Calculated properties

Q: What does r2SCAN+U give for CeCl5Cs2 (space group Pnma, no. 62)?
A: The magnetization M is 0.12 Bohr magnetons per atom.

Q: What does DFT (r2SCAN) give for PaFeH6 (space group R-3m)?
A: The magnetization M is 0.00 Bohr magnetons per atom.

Task: estimate the DFT (r2SCAN) result for AuNi4Sc (space group F-43m, no. 216).
Answer: magnetization M 0.20 Bohr magnetons per atom

Task: estimate the r2SCAN+U result for BaNiO6SrW (space group F-43m, no. 216).
Answer: magnetization M 0.00 Bohr magnetons per atom

Task: estimate the DFT (r2SCAN) result for Au6Cr2Pd (space group C2/m, no. 12).
Answer: magnetization M 0.00 Bohr magnetons per atom

Q: What does r2SCAN+rVV10 give for Sr2MnAs2 (space group Cmc21)?
A: The magnetization M is 0.00 Bohr magnetons per atom.

Task: estimate the r2SCAN+U result for Br5RbU (space group C2/c, no. 15).
Answer: magnetization M 0.00 Bohr magnetons per atom

Q: What does DFT (r2SCAN) give for Co4TaTi5 (space group P4/mmm, no. 123)?
A: The magnetization M is 0.33 Bohr magnetons per atom.